First-principles data

- non-crystalline InGaZnO$_4$, O atom (bonded to 2 In and 1 Ga; 3.60 Å from the defect) at interstitial H (charge -1; as a hydroxyl; nearest metals Ga at 2.4 Å, Ga at 2.5 Å, Ga at 2.7 Å, In at 2.8 Å and Ga at 2.9 Å): DFT-r2SCAN (remark: not checked against measurements; a learned potential made the glass; it may ionize in a larger cell; metals trap two of the electrons, and in HSE06 such forms are almost never as stable as charge +1; without the cell's charged background, about 0.2 eV higher per unit of positive charge; with the core hole its sign may differ) initial-state oxygen 1s core-electron binding energy minus its mean value in the film without defects -0.02 eV, O 1s binding energy shift in the initial-state approximation, relative to the same atom without the defect 0.14 eV